Computed values

When an ultrathin sheet of HfS2Te2Zr is calculated with HSE06, the electron affinity is 5.0 eV. When orthorhombic AlMo5Nb6(0 0 1) surface (Immm) (thickness t = 20.3 Å) is calculated with optPBE-vdW, the density of states within about 0.2 eV of the Fermi level is 0.809 states/eV per atom. When tetragonal Al3Zn(1 1 0) surface (P4/mmm) (thickness t = 8.0 Å) is calculated with HISS (remark: doubtful), the work function is 4.6 eV. We ran vdW-DF-cx on P_Se (site 1 of 4) in monoclinic S2Se4Sn2Ti (Cm) (1 out of 12) (remark: doubtful: it includes the strain energy of another functional's geometry) and found that its substitution energy is 1.6 eV. When rhombohedral AgW6(10-11) surface (R-3) (thickness t = 7.8 Å) is calculated with PBEsol, the work function is 4.4 eV. We ran PET-MAD-S 1.6 (machine-learned potential) on neutral V_Sb (4-fold site) in tetragonal CuLaPdSb2 (P4/nmm) (40-site supercell, all Δμ = 0 relative to the elemental phases) and found that its defect formation energy is 0.6 eV. When wolframite-type MgMoO4 is calculated with PBEsol, the shear modulus (Hill average) is 38.41 GPa, the Young's modulus (Hill average) is 105.4 GPa and the Poisson's ratio (Hill average) is 0.372. When monoclinic ordered Cd0.4Zn0.6S (Cm) is calculated with HISS, the calculated band gap is 3.1 eV.